DFT results

tetragonal copper dialuminide in I4/mcm, tetragonal, randomly located carbon interstitial defects (C_i), 6.2 defects per 100 lattice sites / PBEsol / typical distance from C to the nearest C: 4.29 Å / typical distance from C to the nearest Cu: 2.70 Å / typical distance from C to the nearest Al: 1.96 Å / typical distance from Cu to the nearest Cu: 2.42 Å / typical distance from Cu to the nearest Al: 2.49 Å / typical distance from Al to the nearest Al: 2.71 Å